Calculated properties

CoSeO4·5H2O [P-1, no. 2] by r2SCAN+U+rVV10 -> effective valence band density of states (300 K) 5.9e+20 cm⁻³, energy offset ΔE to the next same-spin valence band 0.00 eV, energy spacing ΔE between the α- and β-spin valence-band tops 0.35 eV
RbNpAs2O8 [R-3, no. 148] by r²SCAN -> effective valence band density of states (300 K) 1e+21 cm⁻³, energy offset ΔE to the next same-spin valence band 0.29 eV, energy spacing ΔE between the α- and β-spin valence-band tops 1.01 eV